First-principles data

crystal & space group & system & theory & remark & E_vac − E_VBM [eV] \\
\hline
SrIn2I4 & C2/m, monoclinic & (100)-oriented surface, film thickness 6.1 Å & r2SCAN meta-GGA & - & 5.9 \\
CdGa2HfO6 & P-3m1, trigonal & (10-10)-oriented surface, film thickness 8.9 Å & DFT (PBEsol) & - & 5.7 \\
InHBr & C2/m, monoclinic & (010)-oriented surface, film thickness 13.1 Å & DFT-LDA & - & 5.7 \\
Ba2AuO2I & R-3m, rhombohedral & (11-20)-oriented surface, film thickness 6.5 Å & sX-LDA & - & 4.9 \\
ordered SnS1.5Se0.5 & C2/m, monoclinic & atomically thin sheet, layer number N = 1 & rev-vdW-DF2 & - & 6.4 \\
Mg2C3 & C2/m & (100) surface, 18.6 Å film & HSE06 hybrid DFT & - & 4.4 \\
TlAt & Fm-3m & (001) surface, 7.0 Å film & HLE17 & doubtful: the k-points may have missed a band edge, or a crossing of bands & 6.3 \\
HfZr3S8 & P2/m & sheet, 2 layers & DFT (PBEsol) & - & 6.4 \\
CaOCl & C2/m, monoclinic & atomically thin sheet, layer count 2 & HSE06+D3 & - & 8.4 \\
YAuO & P4/nmm & (100) surface, 7.6 Å film & SG4 & - & 3.8 \\
ScSH & P-6m2, hexagonal & (11-20)-oriented surface, film thickness 3.5 Å & DFT-LDA & - & 6.2 \\
AsP & C2/m & sheet, 1 layer & DFT (PBEsol) & - & 5.8 \\
RaCd2Sb2 & P-3m1, trigonal & (11-20)-oriented surface, film thickness 12.0 Å & DFT (PBEsol) & - & 3.7 \\
LiCNS & Pnma & (010) surface, 9.1 Å film & HSE06 hybrid DFT & - & 6.8 \\
BiGaO3 & P21/c & (001) surface, 7.5 Å film & r2SCAN+rVV10 & - & 6.1 \\
Bi2Se2Te & - & sheet & r2SCAN meta-GGA & doubtful & 5.7 \\